DFT results

With TPSS, we obtain for ZnHfO3 (R3c) a computed smallest direct gap of 3.571 eV.